{"compound": "rhombohedral PdAg3Br8", "space_group": "R-3m", "method": "DFT (r2SCAN)", "mean spins with what they induce (Pd) [μB]": 0.26}